When the gas-phase reaction BCl2(dmae) → BCl2 + dmae (dmae: 2-dimethylaminoethoxo) is calculated with ωB97M(2)//PBE0-D3(BJ) (remark: not checked against measurements), the bond dissociation enthalpy at 298 K is 631.8 kJ/mol.